{"compound": "ordered Sr0.5Ca0.5Au5", "space_group": "Pmmm, orthorhombic", "method": "r2SCAN meta-GGA", "mean Bader basin volume (Sr) [Å³]": 18.9, "mean Bader basin volume (Ca) [Å³]": 14.9, "mean Bader basin volume (Au) [Å³]": 21.8}
{"compound": "K5PaS5", "space_group": "C2/m", "method": "r2SCAN+rVV10", "mean Bader basin volume (K) [Å³]": 21.8, "mean Bader basin volume (Pa) [Å³]": 19.8, "mean Bader basin volume (S) [Å³]": 37.3}
{"compound": "Ta3Nb4Au", "space_group": "Pmmm, orthorhombic", "method": "r2SCAN meta-GGA", "mean Bader basin volume (Ta) [Å³]": 18.4, "mean Bader basin volume (Nb) [Å³]": 16.5, "mean Bader basin volume (Au) [Å³]": 22.1}
{"compound": "La4InTe2Se", "space_group": "P2/m, monoclinic", "method": "r2SCAN+rVV10", "mean Bader basin volume (La) [Å³]": 25.0, "mean Bader basin volume (In) [Å³]": 42.2, "mean Bader basin volume (Te) [Å³]": 42.6, "mean Bader basin volume (Se) [Å³]": 35.3}
{"compound": "Au7Ga", "space_group": "Fm-3m, cubic", "method": "r2SCAN meta-GGA", "mean Bader basin volume (Au) [Å³]": 17.9, "mean Bader basin volume (Ga) [Å³]": 13.3}
{"compound": "Cu2SnS3", "space_group": "Fdd2", "method": "r2SCAN meta-GGA", "mean Bader basin volume (Cu) [Å³]": 13.8, "mean Bader basin volume (Sn) [Å³]": 19.1, "mean Bader basin volume (S) [Å³]": 24.4}
{"compound": "MgSnSi2O6", "space_group": "C2/c, monoclinic", "method": "r2SCAN meta-GGA", "mean Bader basin volume (Mg) [Å³]": 5.4, "mean Bader basin volume (Sn) [Å³]": 21.5, "mean Bader basin volume (Si) [Å³]": 2.8, "mean Bader basin volume (O) [Å³]": 16.6}
{"compound": "Y6Sb3AsS2", "space_group": "C2/m, monoclinic", "method": "r2SCAN+rVV10", "mean Bader basin volume (Y) [Å³]": 16.1, "mean Bader basin volume (Sb) [Å³]": 39.4, "mean Bader basin volume (As) [Å³]": 34.1, "mean Bader basin volume (S) [Å³]": 29.7}
{"compound": "EuAuAs", "space_group": "P6_3/mmc, hexagonal", "method": "r2SCAN meta-GGA", "mean Bader basin volume (Eu) [Å³]": 19.9, "mean Bader basin volume (Au) [Å³]": 25.9, "mean Bader basin volume (As) [Å³]": 25.1}
{"compound": "TaMn5Al4", "space_group": "P4/mmm, tetragonal", "method": "r2SCAN meta-GGA", "mean Bader basin volume (Ta) [Å³]": 17.6, "mean Bader basin volume (Mn) [Å³]": 15.3, "mean Bader basin volume (Al) [Å³]": 12.6}
{"compound": "BaYPd4In2", "space_group": "P-6m2, hexagonal", "method": "r2SCAN meta-GGA", "mean Bader basin volume (Ba) [Å³]": 28.6, "mean Bader basin volume (Y) [Å³]": 15.4, "mean Bader basin volume (Pd) [Å³]": 23.6, "mean Bader basin volume (In) [Å³]": 22.2}
{"compound": "Sc8Al2Sn", "space_group": "C2/m, monoclinic", "method": "r2SCAN meta-GGA", "mean Bader basin volume (Sc) [Å³]": 16.4, "mean Bader basin volume (Al) [Å³]": 33.6, "mean Bader basin volume (Sn) [Å³]": 40.8}